Q: What does r²SCAN ΔSCF on r²SCAN+rVV10 geometries give for a surface Hf atom (bonded to 6 O, and to N of the adsorbate; 3.2 Å below the adsorbate-free surface's top heavy atom) beside intact adsorbed HNMe2 on HfO2 (amorphous, 6.7 surface OH per nm²) (coverage 0.84 per nm²) (remark: its lab check passed, but had no case like this; one small patch, and a learned potential made the glass; its calibration, in a metal, may not carry over; less sure for a transition metal in a compound)?
A: The Hf 4f7/2 binding energy (referenced to the vacuum level of the adsorbate-free surface, calibrated to one measured line) is 20.71 eV.